DFT results

formula & case & functional & remark & log10[uptake rate on Ru(0001) / uptake rate on AlN] at 150 °C & log10[uptake rate on Ru(0001) / uptake rate on AlN] at 250 °C \\
\hline
uncovered Ru(0001) vs. AlN(0001) with fractional coverages of 0.75 for NH2 and 0.25 for NH3 on the outermost Al sites & initial uptake of tricarbonyl(trimethylenemethane)ruthenium after the inhibitor butylphosphonic acid (100 Pa; a full layer wherever it stays), p_precursor = 10 Pa & transition-state theory on r²SCAN+rVV10 (no better than guessing on published processes) & this method missed its lab check on sticking probabilities; first steps on ideal surfaces, not a film's selectivity; this approach missed its lab check on selectivity; uptake on AlN may be too low; uptake on Ru(0001) is rough & -54.7 & -44.5 \\